{"formula": "orthorhombic ordered Hf0.5Zr0.5O2", "sg": "Cmmm", "case": "Na interstitial", "xc": "DFT-r2SCAN", "remark": "this charge state isn't settled", "Bader charge on Na for defect charge state q = -1 [e]": 0.82}